W (110), bare, full inhibitor layer of trimethoxy(phenyl)silane (bound by SiPh(OMe)3 → SiC9H13O3* + ½ H2), 1.48 nm² supercell, coverage of 1.3 molecules/nm² | RPBE//r²SCAN+rVV10 (remark: r2SCAN+rVV10 missed its lab check on layers' densities and losses; a molecule has in effect broken) | mean reaction energy per molecule: 0.11 eV | reaction energy of putting back the most weakly held molecule: 0.85 eV
bare Ru(0001), full inhibitor layer of butyl(dimethylamino)dimethylsilane (bound by SiMe2(nBu)(NMe2) → SiC8H20N* + ½ H2), 1.57 nm² cell, 1.9 molecules per nm² | r²SCAN+rVV10 (remark: this method missed its lab check on layers' densities and losses) | mean reaction energy per molecule: -1.54 eV | reaction energy of putting back the most weakly held molecule: -1.21 eV
methylated amorphous SiO₂ as a model for SiOCH, with 2.8 Si–CH₃ nm⁻² and 1.4 OH nm⁻², full inhibitor layer of HCOOH (bound by HCOOH + OH* → CHO2* + H2O), 1.45 nm² supercell, coverage of 1.4 molecules/nm² | r²SCAN+rVV10 (remark: this method missed its lab check on layers' densities and losses; another form might fill its gaps; one patch of a glass that a learned potential made; the full layer is unfavourable at 200 °C and 100 Pa; the slab may have a lower form) | mean reaction energy per molecule: 0.29 eV | reaction energy of putting back the most weakly held molecule: 0.51 eV
amorphous Al₂O₃ surface with an OH density of 7.2 nm⁻², full inhibitor layer of butyltrihydroxysilane (bound by Si(nBu)(OH)3 + OH* → SiC4H11O3* + H2O), 1.11 nm² supercell, coverage of 3.6 molecules/nm² | optB88-vdW//r²SCAN+rVV10 (remark: r2SCAN+rVV10 missed its lab check on layers' densities and losses; one patch of a glass that a learned potential made; sensitive to the site; the slab has a lower form) | mean reaction energy per molecule: -1.25 eV | reaction energy of putting back the most weakly held molecule: -1.47 eV